First-principles data

Pt2S2SeTe (space group P2/m), neutral V(Se) defect, 24-atom cell, from the pure elements
functional: optB88-vdW
remark: doubtful: it includes the strain energy of another functional's geometry
defect formation enthalpy ΔH_f: 1.73 eV